First-principles data

PBEsol gives Cl substituting for O (3-fold site) in MgNi₄O₈ (magnesium nickel oxide) [No. 166] (1 in 16) (remark: not the ground state) a total spin moment per cell of 5 μ_B and a highest spin magnetic moment among all atomic sites of 1.502 μ_B.